Computed values

Compound	Space group	Functional	Result
Ag₆Au₃In	P2₁/m, monoclinic	r2SCAN	total magnetic moment per atom 0.00 μ_B/atom
BaLaAlO₄	P2₁2₁2₁, orthorhombic	HSE06	theoretical Eg 6.07 eV